Computed values

orthorhombic NaTi₇Al₄N₄ in Aem2 (far pair) was studied in r²SCAN, where its shortest Na–Na distance equals 5.189 angstrom.